Computed values

Compound, Space group, Theory, Result
Ca2Pd3ZnSi4, No. 115, r2SCAN, shear elastic modulus 38.2 GPa; elastic modulus 102 GPa; Poisson ratio 0.34; calculated density 5.49 g/cm3; bulk modulus (K) 106 GPa; universal anisotropy factor AU 0.32
LaNiRh2Ga4, No. 166, r2SCAN, first-neighbor distance r(Ni–Ga) 2.49 Å; first-neighbor distance r(Rh–Ga) 2.52 Å; first-neighbor distance r(La–Ga) 3.12 Å
NaGaTeSe, No. 9, r²SCAN+rVV10, first-neighbor distance r(Ga–Se) 2.40 Å; first-neighbor distance r(Ga–Te) 2.61 Å; first-neighbor distance r(Na–Se) 2.89 Å
WNi3Rh4, No. 51, r2SCAN, Js 0.30 T; electron spin polarisation at εF -40 %
SrB2Se6, Cmc21, r²SCAN+rVV10, electric field gradient Vzz at Sr -2.62 ×10²¹ V/m²; quadrupole asymmetry parameter for strontium 0.23; absolute value of the nuclear quadrupole coupling constant of strontium 19.3 MHz; highest Sr NQR frequency 3.20 MHz; electric field gradient Vzz at B -0.29 ×10²¹ V/m²; quadrupole asymmetry parameter for boron 0.84
Ba2CuAg, No. 38, r2SCAN, first-neighbor distance r(Cu–Ag) 2.76 Å; first-neighbor distance r(Ba–Cu) 3.35 Å; first-neighbor distance r(Ba–Ag) 3.37 Å
Li3SrVN3, No. 148, HSE06, calculated band-gap energy 3.47 eV
Sr2Rh3IrSn4, P-4m2, r2SCAN, calculated band-gap energy 0.00 eV
chromium(II) chloride, No. 14, r²SCAN+U, electron mass 2° off the a-axis 1.3 m_0; electron effective mass along b 7.8 m_0; electron effective mass at 2° from the normal to the ab plane 9.4 m_0
YScPt4Al2, P-6m2, r2SCAN, number of 3p electrons per aluminum atom in filled states 2.2; EF-referenced center of mass of the occupied Al 3p partial DOS -3.73 eV
NiV2S5, No. 63, r²SCAN+rVV10, number of 3d electrons per nickel atom in filled states 8.6; EF-referenced center of mass of the occupied Ni 3d partial DOS -2.64 eV; number of 3d electrons per vanadium atom in filled states 3.8; EF-referenced center of mass of the occupied V 3d partial DOS -2.94 eV; number of 3p electrons per sulfur atom in filled states 4.4; EF-referenced center of mass of the occupied S 3p partial DOS -3.60 eV
potassium sulfamate, No. 57, r2SCAN, me* 0.54 m_0